DFT results

crystal & space group & functional & DOS at the Fermi level [per eV per atom] \\
\hline
LaY$_{4}$As$_{5}$ & C2/m & r2SCAN+rVV10 & 0.073 \\
NbNiAl & Amm2 & r²SCAN & 0.76 \\
Mg$_{6}$CuGa & I4/mmm & r²SCAN & 0.34 \\
NiCr$_{5}$S$_{8}$ & P-1 & r²SCAN & 0.21 \\
EuNiIn2 & Cmcm & r²SCAN & 0.72 \\
BaPt$_{2}$In$_{2}$ & I4/mmm & r²SCAN & 0.56 \\
Y$_{8}$Pd$_{2}$Au & C2/m & r²SCAN & 0.98 \\
Ti$_{2}$MoFe$_{5}$B$_{2}$ & P4/mbm & r²SCAN & 0.091 \\
V$_{2}$GeC & P6$_{3}$/mmc & r²SCAN & 0.62 \\
Y3ZrZn4 & P4/mmm & r²SCAN & 0.75 \\
Ti4CO5 & C2/m & r2SCAN+U & 0.31 \\
CaIn6Sn2 & P-3m1 & r²SCAN & 0.42 \\
Y$_{4}$ScZn$_{5}$ & P4/mmm & r²SCAN & 0.90 \\
Mo$_{4}$InAlC$_{2}$ & P-6m2 & r²SCAN & 0.53 \\
MgHf$_{2}$Zr$_{3}$ & P4/mmm & r²SCAN & 1.05 \\
NpSe3 & P21/m & r2SCAN+rVV10 & 0.10 \\
SrLa$_{2}$AlN & P4/mmm & r2SCAN+rVV10 & 0.54 \\
CoPd$_{4}$Pt$_{4}$ & I4/mmm & r²SCAN & 0.94 \\
Y$_{2}$TaRu$_{3}$ & Cmmm & r²SCAN & 0.28 \\
Cr$_{3}$Mn$_{2}$Ga$_{2}$ & R-3m & r²SCAN & 0.44 \\
Ba$_{2}$Ag$_{3}$ZnSb$_{4}$ & P-4m2 & r2SCAN+rVV10 & 0.16 \\
Ca$_{3}$Pt$_{2}$As$_{3}$ & Cmcm & r²SCAN & 0.24 \\
V$_{5}$Cr$_{6}$Al & Immm & r²SCAN & 0.74 \\
Cu$_{5}$ZnGe & C2/c & r²SCAN & 0.26 \\